DFT results

[r2SCAN meta-GGA] Hf₀.₅Zr₀.₅O₂ in the antipolar Pbca structure with a cation-site Ce doping level of 12.5%, in-plane lattice fixed to the polar phase's (111) plane at +2% biaxial strain, most stable orientation of this phase, one Hf₁₄Zr₁₄Ce₄O₆₄ special quasirandom structure (remark: not checked against measurements): pseudocubic lattice parameter, shortest axis = 5.141 Å, middle pseudocubic lattice parameter = 5.175 Å, long-axis lattice parameter of the pseudocubic cell = 5.332 Å
[rev-vdW-DF2] OH-terminated 4H-SiC(0001) (one OH per surface Si atom), band of the Si-O stretch of OH bonded to Si (mixed with the bend of OH bonded to Si; motion of the slab's own bonds; 9 modes per cell) at the reacting site after the step O-H* + HfCl4 → O-HfCl3* + HCl, computational cell 1.0 nm² in area (remark: an idealized termination; the product may have lower forms): intensity-weighted band center in the harmonic approximation = 858 cm⁻¹
[rev-vdW-DF2] the reaction SiCl3OH* → SiCl2OH* + Cl* on Si-terminated Mo3Si(110) precovered with 11.8 O per nm², 1.35 nm² cell (remark: this method missed its lab check on clean surfaces' barriers; the layer has a lower arrangement that the search missed; the surface itself rearranges; the clean surface's value is doubtful): ΔETS relative to the clean surface (gas-phase reference for both) = 0.67 eV
[r2SCAN on r2SCAN+rVV10 geometries] bare (010) face of beta-Ga₂O₃, O atom (bonded to Mo, and to Ga of the surface) of intact adsorbed MoO2Cl2, θ = 0.73 nm⁻² (remark: the surface is metastable, as it has a lower form; at best metastable, as a reacted form is lower; less sure, as electrons probably drifted into a level that the hole pulls down): Bader charge of O with the core hole (hole charge included) = -0.64 e, Bader electron gain ΔN of the adsorbate in response to core ionization (overestimates the transferred charge) = 0.41
[HSE06 ΔSCF on r2SCAN+rVV10 geometries] pristine AlN (101̄0) facet, As atom (bonded to 3 H, and to Al of the surface) of intact adsorbed AsH3, θ = 1.08 nm⁻² (remark: its lab check passed, but had no case like this; its calibration, in a metal, may not carry over; at best metastable, as a reacted form is lower): As 3d5/2 core-level binding energy (CLBE, from the surface's pre-adsorption vacuum level, aligned to one measured peak) = 48.53 eV
[rev-vdW-DF2] α-cristobalite SiO₂(101) surface with 4.9 single silanol groups per nm², band of the skeletal bend at CH bonded to two C and Ir (mixed with the skeletal bend at Ir bonded to four C and two O; the higher in wavenumber of 2 such; one mode per cell) at the reacting site after the step O-H* + Ir(EtCp)(cod) → O-Ir(cod)* + EtCpH (cod = 1,5-cyclooctadiene), computational cell 1.6 nm² in area (remark: not checked against measurements; the product may have lower forms): absolute IR intensity A per cell (E-field perpendicular to the surface) = 0.3 km/mol
[rev-vdW-DF2] adsorbate-free GaN(101̄0), ordered monolayer of the phosphonic acid C7H9O3P (R-PO(OH)2 → RPO3H* + H*, R = benzyl, H* on a surface anion), 4.06 molecules/nm², 2 per cell (remark: this kind of calculation missed its lab check; protons moved, so the layer isn't quite the equation's product): monolayer thickness d between the uppermost atoms of the uncoated substrate and of the molecules, neglecting H = 7.7 Å
[PBE0-D3(BJ)/SMD//B3LYP-D4] H₂O₂-mediated cleavage of the Si-N bond of the silicon nitride cluster model SiF₃-N(SiH₃)₂ in water, the O-O bond of H₂O₂ staying intact, with 3 extra explicit water molecules and 1 M etchant, via an associative route (remark: this method missed its lab check): ΔG(separated reactants → product complex) at 25 °C = 3.8 kJ mol⁻¹
[HSE06 hybrid DFT] H interstitial near the Al₂SiO₅/GaN(0001) interface, 1.8 Å inside GaN from interface 1, where its (0001) Ga face meets Al₂SiO₅, bonds to 1 N in charge state +1 and to 1 Ga in charge state -1 (remark: one site in one model; the H stays a proton, with its electrons on the stack's own atoms; its depth differs with its charge; this method missed its lab check): effective correlation energy U_eff at charge state 0 = -1.24 eV
[ωB97X-D3(BJ)] gas-phase oxidative addition Ru(cymene) + PH3 → RuH(cymene)(PH2), cymene: p-cymene: Hirshfeld charge at the Ru center of the product = 0.18 e
[RPBE] CoAl (Pm-3m), in uniaxial strain normal to (100), lateral lattice held: true axial stress σt under 1.2% tensile strain = 2.96 GPa, true axial stress σt under 3% tensile strain = 6.70 GPa, true axial stress σt under 6% tensile strain = 11.8 GPa, true axial stress σt under 9% tensile strain = 16.0 GPa, true axial stress σt under 12% tensile strain = 19.4 GPa, true axial stress σt under 15% tensile strain = 22.0 GPa
[r2SCAN on r2SCAN+rVV10 geometries] 180° (010) wall between ferroelectric domains of Pca21 orthorhombic Hf₀.₉₄₄La₀.₀₂₈Ta₀.₀₂₈O₂, tetragonal distortion pattern preserved across the wall, polar layers aligned, single random configuration of 216 sites (remark: not checked against measurements; its three steps pass no Ta): mean wall-motion energy barrier, wall kept planar, one step, with O staying in its cation tetrahedron = 76 mJ/m²
[HSE06 ΔSCF on r2SCAN geometries] amorphous InGaZnO4 of low density (4.75 g/cm³), metal atom (of those within 4 Å) whose 1s level changes most at an O vacancy (charge +2) (remark: not checked against measurements; a learned potential made the glass; some sites aren't minima in HSE06; some sites include a lasting rearrangement of the glass): 1σ scatter in ΔEB(In 3d) over 13 sites where the atom is In = 0.31 eV
[r2SCAN+rVV10] unsupported (110) slab of rutile TiO₂ (space group P42/mnm) containing 6 cation layers, 2×1 cell, bare, 2 Sc and 1 V_O per 38 Å² cell with Sc substituted for Ti, dopants in the middle layers (remark: not checked against measurements; the k-mesh can miss a band edge): ionization energy of the surface with the higher vacuum level = 7.55 eV, ionisation potential referenced to the lower of the two faces' vacuum levels = 7.44 eV, EEA on the high-vacuum-level side of the film = 5.42 eV, χ (surface with lower E_vac) = 5.31 eV, calculated energy gap (counting any surface states) = 2.13 eV
[r2SCAN+rVV10] SnF₄(001) slab, ligand transfer F* + AlCl(CH3)2 → Cl* + AlF(CH3)2, which hands Cl to a top Sn atom (originally bonded to 6 F), periodic surface cell, 1.65 nm² in area (remark: this method missed its lab check on barriers; a higher saddle may lie on the way): E(TS) − E(adsorbed state) = 0.28 eV, saddle-point energy relative to the separated reactants = -1.22 eV, reverse activation energy from the adsorbed products = 0.55 eV, max_(i<j) (Ej − Ei) along the reaction path, including desorption = 1.25 eV
[PBEsol on rescaled r2SCAN geometries] additional O atom in a-W₃₉Si₂₃N₃₈, mean across simulation boxes, uncorrected for zero-point motion (remark: not checked against measurements; a most stable site has a host atom moved to another place, and a lower one may have been missed; a site's energy may be too low, if the glass itself settled; a cell of the glass isn't fully settled; the settled glass's own saddles weren't calculated, which makes the barrier unsure; a lower path may have been missed; for H in metallic glasses such barriers are mostly above the measured ones; a learned potential made the glass): activation energy of the diffusion coefficient = 3.08 eV